{"compound": "triclinic Al2Cd2CaSe6", "space_group": "P1", "method": "DD-r2SCANH", "calculated Eg (direct) [eV]": 3.320}
{"compound": "hexagonal ZnMg2BN3", "space_group": "P63/mmc", "method": "HSE06", "calculated Eg (direct) [eV]": 2.052}
{"compound": "rhombohedral TaLi7O6", "space_group": "R3", "system": "+2.4% strain along the [0001] axis, no transverse cell relaxation", "method": "HSE06", "calculated Eg (direct) [eV]": 6.269}
{"compound": "rhombohedral In3Sc4N7", "space_group": "R3m", "method": "HSE06", "calculated Eg (direct) [eV]": 2.484}